First-principles data

[HISS] V_O + S near the interface of a-HfO2 on a-In2O3, in the amorphous In2O3, 2.4 Å away from interface 1 (remark: one site in one model; one charge is only metastable; includes a wider rearrangement of the stack; the same calculation in HSE06 missed its lab check): (+4/+3) charge transition level above the a-In2O3 VBM = 3.96 eV